First-principles data

- Mn₃Ir₄Ga [Pmmm]: r²SCAN states at Fermi level with spin-orbit coupling 0.49 per eV per atom
- Zr₂NiAu₃Al₂ [P3m1]: r²SCAN colour CIELAB (L*) 75, colour CIELAB (a*) -2, colour CIELAB (b*) -2, colour CIELAB (C*) 2
- Y₃AuGa₃Ge₂ [P-62m]: r²SCAN elastic constant (C11) 88.4 GPa, elastic constant (C12) 87.2 GPa, elastic constant (C13) 59.8 GPa, elastic constant (C33) 163 GPa, elastic constant (C44) 49.4 GPa
- YV₆Sn₂Ge₄ [P6/mmm]: r²SCAN states at the Fermi level per eV per atom of its element (Y 4d) 0.10, states at the Fermi level per eV per atom of its element (V 3d) 0.48, states at the Fermi level per eV per atom of its element (Sn 5s) 0.009, states at the Fermi level per eV per atom of its element (Sn 5p) 0.092, states at the Fermi level per eV per atom of its element (Ge 4s) 0.005, states at the Fermi level per eV per atom of its element (Ge 4p) 0.037
- TlNi₂IrO₆ [R3]: r2SCAN+U states at the Fermi level 0.18 per eV per atom
- C₆H₁₈Cl₄P₂Re [P2₁/c]: r2SCAN+rVV10 mean Bader basin volume (Re) 14.3 Å³, mean Bader basin volume (C) 12.6 Å³, mean Bader basin volume (P) 10.4 Å³, mean Bader basin volume (H) 6.6 Å³, mean Bader basin volume (Cl) 30.6 Å³
- K₃Ca₂TaO₆ [C2/m]: r2SCAN shifted to the HSE06 gap onset of direct absorption at 1 per μm 5.97 eV, theoretical onset above band gap 0.31 eV, onset of direct absorption at 10 per μm 6.08 eV, direct absorption at 589 nm 0.00 per μm, efficiency of an ideal solar cell 0.5 μm thick by direct absorption 0.0 %
- K₂BiPuSe₄ [P2/m]: r2SCAN+rVV10 mean Bader basin volume (K) 21.5 Å³, mean Bader basin volume (Bi) 23.9 Å³, mean Bader basin volume (Pu) 21.9 Å³, mean Bader basin volume (Se) 37.8 Å³